Crystal & Symmetry & System & Method & Remark & net magnetic moment μ [Bohr magnetons per atom] & measured \\
\hline
MnTe & Cmc21 & - & hybrid DFT (HSE06) & - & 0.00 & - \\
VSTe & P3m1 & on the lattice of SnSTe & TASK & - & 0.44 & - \\
Co2RhTi3 & P4/mmm & - & DFT (LDA) & doubtful & 0.00 & - \\
LaPdMnGe2 & I-4m2 & +2% biaxial strain in the (110) plane & GAM & - & 0.85 & - \\
NiCoLa2O6 & R-3 & - & r2SCAN+rVV10 & - & 0.30 & - \\
SnGdN & P4/nmm & at 0.5 GPa & WC & - & 2.19 & - \\
BiOsBa2O6 & R-3 & +0.75% uniaxial strain along [1-100] & rev-vdW-DF2 & not the ground state & 0.30 & - \\
Ni8Pt2FeMn & C2/m & - & DFT-PBEsol & - & 0.99 & - \\
Cd2HgMnS4 & R3m & - & DFT (r2SCAN) & not the ground state & 0.62 & - \\
PtV3S3Se5 & P3m1 & - & vdW-DF2 & - & 0.26 & - \\
Fe2Pt2Al & C2/m & - & LDA (VWN) & - & 1.06 & - \\
Eu2FeH6 & Fm-3m & +1% biaxial strain in the (001) plane & N12 & - & 1.56 & - \\
SnNd3N & Pm-3m & - & DFT (r2SCAN) & - & 2.15 & - \\
Sc3CoN & Pm-3m & - & DFT-PBEsol & - & 0.06 & - \\
CoSi2N2S2 & C2/m & at 2 GPa & N12 & - & 0.14 & - \\
ZnAgRuV & F-43m & - & WC & - & 0.25 & - \\
orthorhombic CuGeO3 & Pmma & - & PBEsol+D3(BJ) & not the ground state & 0.18 & - \\
Nb6Mo4CoRu & I4/mmm & - & r2SCAN+rVV10 & - & 0.14 & - \\
γ′-AlNi3 & Pm-3m & - & revTPSS & - & 0.20 & saturation moment per atom 0.0575 μB (L12) \\
TiMnF6 & Fm-3m & - & WC & - & 0.62 & - \\
Bi2TbLi3 & P-3m1 & - & DFT (r2SCAN) & - & 0.99 & - \\
AlCo2FeC & P4/mmm & +1% biaxial strain in the (100) plane & revTPSS & - & 0.29 & - \\
InCu4Mn & F-43m & +3% uniaxial strain along [110] & hybrid DFT (HSE06) & - & 0.75 & - \\
O & P4_2/mnm & at 4.5 GPa & HSE06+D3 & - & 1.00 & - \\
GaCuNi2 & P4/mmm & on the lattice of Pt2CuGa & LDA (VWN) & - & 0.00 & - \\
VInCaF6 & P312 & -2.25% uniaxial strain along [0001] & WC & - & 0.22 & - \\
L12-ordered Pt3Cr & - & -1.5% biaxial strain in the (001) plane & hybrid DFT (HSE06) & - & 0.71 & unstrained Pt3Cr (Cu3Au type, Pm-3m): saturation moment per atom 0.545 μB (0 K, ordered state) \\
Mn2V & C2/m & - & DFT (LDA) & doubtful & 0.59 & - \\
Zr2TiFe3 & R-3m & - & DFT (r2SCAN) & doubtful & 0.62 & - \\
BiNiBaO6 & P312 & on the lattice of BaPtBiO6 & DFT-PBEsol & - & 0.11 & - \\
CuMnNi2 & C2/c & - & hybrid DFT (HSE06) & not the ground state & 1.45 & - \\
InNi3 & P6_3/mmc & - & DFT-PBEsol & - & 0.12 & - \\